| formula | space group | theory | remark | result |
|---|---|---|---|---|
| CrPd₂Pt | P4/mmm, tetragonal | r2SCAN | metallic, and in good metals electrons carry most of the heat | Pugh's ductility index (B/G) 2.73; longitudinal sound velocity 4.66 km s⁻¹; transverse speed of sound 2.31 km s⁻¹; average sound velocity 2.59 km s⁻¹; Debye temperature 315 K; minimum lattice thermal conductivity 0.86 W/m·K |
| La₂Ir₃PtP₄ | P4̄m2, tetragonal | r2SCAN | - | average Bader volume per La atom 19.1 Å^3; average Bader volume per Ir atom 18.8 Å^3; average Bader volume per Pt atom 19.1 Å^3; average Bader volume per P atom 14.8 Å^3 |